Simulation summary

With LDA, we obtain for La4GaPS2 (space group P2/m) an E_form of -1.67 eV per atom. With SCAN, we obtain for magnesium metasilicate (space group Pm-3m) an E_form of -2.69 eV per atom. Experimentally, MgSiO3 (phase not stated) has a formation enthalpy of -370.2 kcal/mol (298 K).